First-principles data

Task: estimate the transition-state theory on ωB97M-V//r2SCAN+rVV10 result for the reaction Ru(tmm)(CO)3 → Ru(tmm)(CO)2* + CO (Ru(tmm)(CO)3 = tricarbonyl(trimethylenemethane)ruthenium) on amorphous SiO2 with a methylated surface, used as a model of SiOCH, having 2.8 Si-CH3 and 1.4 OH per square nanometer (1.45 nm² cell, gas at 10 Pa) (remark: r2SCAN+rVV10 missed its lab check on sticking probabilities; one patch of a glass that a learned potential made; the slab may have a lower form; with estimated vibrations).
Answer: log10 of the first-order rate constant for reaction of the adsorbed species, in s⁻¹, at 250 °C -3.7

Q: What does transition-state theory on rev-vdW-DF2//r2SCAN+rVV10 give for the reaction Mo(CO)6 → MoC6O6(NH2)* (in which the surface's Si-N bond parts, with what it took from the surface in brackets) at a full inhibitor layer of butylamine (bound by BuNH2 → C4H11N*; 1.7 per nm²) on amorphous Si3N4 with 4.3 NH2 and 4.3 NH per nm² (1.16 nm² cell, gas at 10 Pa) (remark: not checked against measurements; its edge-sharing tetrahedra may be unusually reactive; one patch of a glass that a learned potential made; the slab has a lower form; with estimated vibrations)?
A: The log10 of the first-order rate constant for reaction of the adsorbed species, in s⁻¹, at 250 °C is -0.4.